According to DFT-r2SCAN, a neutral Pt-on-Se antisite (Pt_Se) (site 8 of 8) in Pt5S2Se8 (P1) (30-atom simulation cell, with respect to the elemental phases) (remark: doubtful: it includes the strain energy of another functional's geometry) has a ΔE_f of 1.32 eV.

According to SevenNet-0+D3(BJ) (machine-learned potential), the neutral H interstitial (H_i) in Ga3Al2BAsSb5 (P1) (24-atom simulation cell, with respect to the elemental phases) has a ΔE_f of -0.20 eV.

At the DFT-PBEsol level, a neutral vacancy on the Te sublattice (V_Te) (next to 1 Cd and 3 Zn) in Cd2ZnSeTe2 (P3m1) (24-atom simulation cell, with respect to the elemental phases) shows a ΔE_f of 2.83 eV.

According to PET-OMat-S (machine-learned potential), a neutral Sb-on-As antisite (Sb_As) (site 2 of 3) in In2Ga2As3Sb (P1) (32-atom simulation cell, with respect to the elemental phases) has a ΔE_f of 0.38 eV.

At the DFT-PBE level, a neutral Nb vacancy in ferroelectric LiNbO3 (R3c) (40-atom cell, from the pure elements) (remark: doubtful: it includes the strain energy of another functional's geometry) shows a ΔE_f of 16.90 eV.

At the DFT-PBE level, a neutral K vacancy (site 2 of 2) in K3Ta2NbO9 (P4/mmm) (30-atom cell, from the pure elements) (remark: doubtful: it includes the strain energy of another functional's geometry) shows a ΔE_f of 3.97 eV.

According to DFT-PBEsol, a neutral vacancy on the Ga sublattice (V_Ga) (site 2 of 4) in Ga6SbBi5 (Pmm2) (24-atom simulation cell, with respect to the elemental phases) has a ΔE_f of 1.25 eV.

At the DFT-PBEsol level, a neutral Ca interstitial in Ca2Ge (Fm-3m) (48-atom cell, Ge-rich) shows a ΔE_f of 1.28 eV.